Simulation summary

Formula	Space group	Method	Remark	Energy of mixing from Cu2ZnSnSe4 and Cu2ZnGeSe4 in the I-42m structure [meV/atom]
ordered Cu2ZnSn0.5Ge0.5Se4	Amm2, orthorhombic	vdW-DF	doubtful: it includes the strain energy of another functional's geometry	1.713